Within DFT (PBEsol), MnCdAl$_2$ intermetallic (No. 139) (remark: not the ground state) is found to have a density of 6.136 g/cm³, a mean distance to the nearest neighbour of 2.738 Å and a lattice constant a of 3.872 Å.